Calculated properties

rev-vdW-DF2 run on gaseous Ru(C14H16) (C14H16 has SMILES CC(CCc1ccc[cH-]1)c1ccc[cH-]1), from the crystal with space group P21/c, 4 formula units per primitive cell, hypothetical packing copied from the Fe analogue finished: dipole moment = 1.02 D, mean Ru-C bond length = 2.175 Å